According to PBEsol, orthorhombic U4B3C5 (space group Pmm2) has a density of states within about 0.4 eV of the Fermi level of 1.082 states/eV per atom. At the vdW-DF2 level, MnCoPtAl (space group F-43m) (remark: doubtful: it includes the strain energy of another functional's geometry) shows an energy of formation of -0.50 eV/atom.